{"formula": "actinium cobalt tin oxide Ac2CoSnO6", "sg": "C2/m", "xc": "r2SCAN+rVV10", "remark": "not the ground state", "maximum spin magnetic moment on a single atom [Bohr magnetons]": 2.629}
{"formula": "GaAl7As4Sb4", "sg": "R3m", "case": "neutral missing As atom (v_As) (site 1 of 4), 48-atom cell", "xc": "M05-2X", "remark": "doubtful: the run may have ended in a false, metastable or unconverged electronic or spin state", "calculated widest band gap in the vicinity of the Fermi level [eV]": 0.266, "calculated E_gap (HOMO-LUMO) [eV]": 0.000, "total magnetization of the cell [Bohr magnetons]": 0.500, "maximum spin magnetic moment on a single atom [Bohr magnetons]": 0.075}
{"formula": "thallium mercury chloride TlHgCl3", "sg": "Pnma", "case": "(001)-oriented surface, 13.9 Å film", "xc": "MS1", "electron affinity χ [eV]": 3.4}
{"formula": "AlGa3Te2Se2", "sg": "P1", "xc": "rev-vdW-DF2", "average volume per atom [Å^3/atom]": 28}